DFT results

Q: What does r²SCAN give for Sr3Rh2Cu (space group R-3c)?
A: The density of states at the Fermi level is 0.61 per eV per atom.